First-principles data

When B-type yttrium sesquioxide is calculated with TPSS, the theoretical minimum direct band gap is 4.349 eV. Experiment gives Y2O3 (Ia-3) a band gap of 5.6 eV (approximate). We ran evGW@r2SCAN on As4S5 (space group P21/m) and found that its theoretical minimum direct band gap is 3.688 eV. When tetragonal LiTaO3 (lithium metatantalate) (space group P4/mbm, tetragonal) is calculated with HSE06@PBE, the theoretical minimum direct band gap is 4.554 eV. Experimentally, LiTaO3 (R3c) has a smallest direct gap of 4.9 eV (298 K). When monoclinic C18H12N2O2 (space group C2, monoclinic) (at 2 GPa) is calculated with rev-vdW-DF2, the theoretical minimum direct band gap is 2.739 eV.